Within PET-OMAD-S+D3(BJ) (machine-learned potential), ordered InTe$_{0.5}$Se$_{0.5}$ (P6$_3$mc, no. 186) is found to have a bulk modulus of 32 GPa.
yttrium scandium gallium nitride (YScGaN$_3$) (P3m1, no. 156) was studied in PBE, where its bulk modulus equals 179 GPa.
ordered Si$_{0.5}$Ge$_{0.5}$ (P6$_3$/mmc, no. 194) was studied in PBEsol, where its bulk modulus equals 83 GPa.
ordered Hg$_{0.5}$Mg$_{0.5}$S (P4/mmm, no. 123) was studied in PET-OMAD-S (machine-learned potential), where its bulk modulus equals 77 GPa.
full-Heusler LiPd$_2$Ge was studied in SevenNet-l3i5 (machine-learned potential), where its bulk modulus equals 124 GPa.
Within rigid-ion Morse (force field), calcium copper iron oxide (Ca$_2$CuFeO$_4$) (P4/mmm, no. 123) (remark: doubtful: it relaxed to a cell whose proportions differ from the given one's by over 8%) is found to have a bulk modulus of 139 GPa.
ordered In$_{0.5}$Ga$_{0.5}$N (P3m1, no. 156) was studied in PET-OMat-S (machine-learned potential), where its bulk modulus equals 137 GPa.
Al$_3$P$_2$As (Cm, no. 8) was studied in PET-MAD-S 1.6 (machine-learned potential), where its bulk modulus equals 75 GPa.
Ge3Hf3N8 (P-6) was studied in SevenNet-0 (machine-learned potential), where its bulk modulus equals 141 GPa.
Within PET-OMAD-S (machine-learned potential), yttrium scandium aluminum nitride (YScAlN$_3$) (C2/m, no. 12) is found to have a bulk modulus of 177 GPa.
strontium lead manganese oxide (Sr$_2$PbMnO$_6$) (P$\bar{3}$m1, no. 164) was studied in CHGNet 0.3.0 (machine-learned potential) (remark: not the ground state), where its bulk modulus equals 52 GPa.
Within MACE-MPA-0 (machine-learned potential), scandium indium aluminum nitride (Sc$_2$In$_2$AlN$_5$) (R3m, no. 160) is found to have a bulk modulus of 189 GPa.
Ge2SSe3 (C2) was studied in PBE, where its bulk modulus equals 16 GPa.
Within PBEsol+D3(BJ), B$_2$SbAs (P$\bar{4}$m2, no. 115) is found to have a bulk modulus of 127 GPa.
Within PBE, ordered InP$_{0.5}$As$_{0.5}$ (P3m1, no. 156) is found to have a bulk modulus of 53 GPa.
Within PBEsol, the Co-Ag-Al compound CoAgAl$_2$ (P4/mmm, no. 123) is found to have a bulk modulus of 138 GPa.
Y2InN3 (P-3m1) was studied in r2SCAN, where its bulk modulus equals 172 GPa.
iron palladium nickel boride (Fe$_2$PdNiB$_4$) (Pm, no. 6) was studied in MACE-MPA-0 (machine-learned potential), where its bulk modulus equals 232 GPa.
In6N5P (Cm) was studied in PET-OMat-S (machine-learned potential), where its bulk modulus equals 103 GPa.
Within PW91, InBAsSb (P3m1) is found to have a bulk modulus of 61 GPa.
Al$_7$P$_3$As$_4$ (C2, no. 5) was studied in SevenNet-l3i5 (machine-learned potential), where its bulk modulus equals 77 GPa.
Within EAM (force field), the Co-Cu compound CoCu (P4/nmm, no. 129) is found to have a bulk modulus of 136 GPa.
ruthenium zinc nitride (Ru$_3$ZnN) (Pm$\bar{3}$m, no. 221) was studied in PET-OMat-S (machine-learned potential), where its bulk modulus equals 239 GPa.
Within PBEsol, yttrium scandium indium nitride (YSc$_2$InN$_4$) (P4mm, no. 99) is found to have a bulk modulus of 182 GPa.